Simulation summary

## insertion NbI5(g) + SiH2(g) → Nb(SiH2I)I4(g)
ωB97X-D3(BJ) results
remark: the bond is only partly broken in the product
Nb···I distance for the cleaved bond in the product: 3.03 Å
residual Nb···I Mayer bond order in the product after cleavage of that bond: 0.50
d(Nb–Si) of the new bond in the product: 2.55 Å
Mayer bond order (MBO) of the newly formed Nb–Si bond in the product: 0.91
d(Si–I) of the new bond in the product: 2.45 Å
Mayer bond order (MBO) of the newly formed Si–I bond in the product: 0.96